Computed values

Compound	Case	Functional	Remark	Result
amorphous SiO2 with 4.1 OH/nm²	reaction O-H* + Hf(NEtMe)4 → O-Hf(NEtMe)3* + HNEtMe (Hf(NEtMe)4 = tetrakis(ethylmethylamido)hafnium) at a full inhibitor layer of butylphosphonic acid (bound by BuPO3H2 + OH* → PC4H10O3* + H2O; 3.4 per nm²), 1.45 nm² periodic slab, gas held at 10 Pa	transition-state theory on HSE06-D3(BJ)//r2SCAN+rVV10	not checked against measurements; from a constrained structure, not a true saddle; one patch of a glass that a learned potential made; the slab has a lower form; with estimated vibrations	decadic logarithm of the rate coefficient in s⁻¹ for reaction out of the adsorbed state at 250 °C -47.7
amorphous Al2O3 with 7.2 OH per nm²	reaction O-[C4H12NSi]* + Mo(NMe2)4 → O-Mo(NMe2)3* + [C4H12NSi]NMe2 (Mo(NMe2)4 = tetrakis(dimethylamido)molybdenum) at a full inhibitor layer of bis(dimethylamino)dimethylsilane (bound by SiMe2(NMe2)2 + H* → SiC4H12N* + C2H7N; 1.8 per nm²), less one molecule per cell,, 1.11 nm² cell, gas at 10 Pa	transition-state theory on HSE06-D3(BJ)//r2SCAN+rVV10	not checked against measurements; from a constrained structure, not a true saddle; its electronic state is in doubt; one patch of a glass that a learned potential made; the slab has a lower form; the true top may be higher; with estimated vibrations	decadic logarithm of the rate coefficient in s⁻¹ for reaction out of the adsorbed state at 250 °C -11.3
bare C54-TiSi2(001) slab	reaction BuPO3H2 → C4H10O3P* + H* (by C-H scission; BuPO3H2 = butylphosphonic acid), 1.57 nm² periodic slab, gas held at 10 Pa	transition-state theory on optB88-vdW//r2SCAN+rVV10	r2SCAN+rVV10 missed its lab check on sticking probabilities; other bonds change too; the slab has a lower form; with estimated vibrations	decadic logarithm of the rate coefficient in s⁻¹ for reaction out of the adsorbed state at 250 °C 1.6
bare Cu(111) slab	reaction HfCp(NMe2)3 → Hf(C5H5)(NMe2)2* + NMe2* (HfCp(NMe2)3 = (cyclopentadienyl)tris(dimethylamido)hafnium) at a full inhibitor layer of diethyl sulfide (bound by Et2S → C4H9S* + ½ H2; 2.7 per nm²), 1.48 nm² periodic slab, gas held at 10 Pa	transition-state theory on optB88-vdW//r2SCAN+rVV10	not checked against measurements; the inhibitors move aside, over an unknown barrier; with estimated vibrations	decadic logarithm of the rate coefficient in s⁻¹ for reaction out of the adsorbed state at 250 °C -15.5
amorphous Si3N4 film surface with NH2 and NH site densities of 4.3 and 4.3 nm⁻², respectively	reaction RuO4 → RuO4* (in which the surface's Si-N bond parts) at a full inhibitor layer of acetic acid (bound by AcOH + NH2* → C2H3O2* + NH3; 4.3 per nm²), less one molecule per cell,, 1.16 nm² periodic slab, gas held at 10 Pa	transition-state theory on rev-vdW-DF2//r2SCAN+rVV10	not checked against measurements; an upper limit; from a constrained structure, not a true saddle; its edge-sharing tetrahedra may be unusually reactive; one patch of a glass that a learned potential made; other bonds change too; the slab has a lower form; the true top may be higher; with estimated vibrations	decadic logarithm of the rate coefficient in s⁻¹ for reaction out of the adsorbed state at 250 °C -6.0
(0001)-oriented Ru with a (2×2) superstructure of hcp-bound O (one O per four surface Ru atoms)	reaction RuCp2 → Ru(C5H5)* + C5H5* (RuCp2 = bis(cyclopentadienyl)ruthenium), 1.01 nm² periodic slab, gas held at 10 Pa	transition-state theory on optB88-vdW//r2SCAN+rVV10	r2SCAN+rVV10 missed its lab check on sticking probabilities; the saddle covers only part of the step; with estimated vibrations	decadic logarithm of the rate coefficient in s⁻¹ for reaction out of the adsorbed state at 250 °C 4.7
amorphous TiO2 with 4.1 OH/nm²	reaction C5H13O2Si* + H2 → C5H14O2Si + H* at a full inhibitor layer of trimethoxy(propyl)silane (bound by Si(nPr)(OMe)3 + H* → SiC5H13O2* + CH4O; 2.0 per nm²), 1.46 nm² periodic slab, gas held at 10 Pa	transition-state theory on rev-vdW-DF2//r2SCAN+rVV10	r2SCAN+rVV10 missed its lab check on layers' densities and losses; one patch of a glass that a learned potential made	decadic logarithm of the rate coefficient in s⁻¹ for reaction out of the adsorbed state at 250 °C -9.1
amorphous HfO2 with 6.7 OH/nm²	reaction MoO2Cl2 → MoO2Cl* + Cl* at a full inhibitor layer of acetylacetone (enol) (bound by Hacac + OH* → C5H7O2* + H2O; 3.3 per nm²), 1.19 nm² periodic slab, gas held at 10 Pa	transition-state theory on HSE06-D3(BJ)//r2SCAN+rVV10	not checked against measurements; from a constrained structure, not a true saddle; one patch of a glass that a learned potential made; the top may be a constrained point on the way into the layer; with estimated vibrations	decadic logarithm of the rate coefficient in s⁻¹ for reaction out of the adsorbed state at 400 °C 5.4